Crystal, Symmetry, System, Theory, "Activation energy for calcium migration by the vacancy mechanism along the most favourable path, from a machine-learned interatomic potential [eV]"
Ca₅Sn₂, Cccm, "ion: Ca, by: vacancy, directions: 1", a learned potential (on structures that it relaxed and DFT didn't), 0.51